DFT results

When BZT (barium zinc tantalate) (300 K) is calculated with r²SCAN, the median heat-carrier MFP is 10 nm, the median velocity of the phonons responsible for heat conduction is 2.5 km/s and the median lifetime of heat-carrying phonons is 5.2 ps. We ran r2SCAN+U on CoCuO2 delafossite (600 K) and found that its median heat-carrier MFP is 48 nm, its median velocity of the phonons responsible for heat conduction is 4.2 km/s and its median lifetime of heat-carrying phonons is 10 ps. We ran r2SCAN+rVV10 on Ba3MnS6U (R-3c) (300 K) and found that its median heat-carrier MFP is 38 nm, its median velocity of the phonons responsible for heat conduction is 2.3 km/s and its median lifetime of heat-carrying phonons is 13 ps. When Be2MgTe3 (Cc) (300 K) is calculated with r2SCAN+rVV10, the median heat-carrier MFP is 130 nm, the median velocity of the phonons responsible for heat conduction is 2.1 km/s and the median lifetime of heat-carrying phonons is 55 ps.